Computed values

When a Ta substitutional on Al (TaAl) in α-Al₂O₃ (charge -1, spin 3/2, about C3 symmetry, nucleus: Al with 6 O at 1.84 to 2.01 Å, 3.51 Å from the atom with the most spin, mean of 3 alike) is calculated with r2SCAN on HSE06 geometries (remark: the isotropic part lacks core polarization), the ²⁷Al Fermi contact coupling A_iso is 8.37 MHz and the ²⁷Al dipolar hyperfine coupling b (A∥ = a_iso + 2b) is 0.68 MHz.
When B on Al's site next to Zr on Al's site in wurtzite AlN (space group P63mc) (charge -1, spin 1, about Cs symmetry, nucleus: Al with 4 N at 1.90 to 1.91 Å, 2.97 Å from the atom with the most spin, mean of 2 alike) is calculated with r2SCAN on HSE06 geometries (remark: sensitive to the k-mesh; the isotropic part lacks core polarization), the ²⁷Al Fermi contact coupling A_iso is 11.2 MHz and the ²⁷Al dipolar hyperfine coupling b (A∥ = a_iso + 2b) is 3.84 MHz.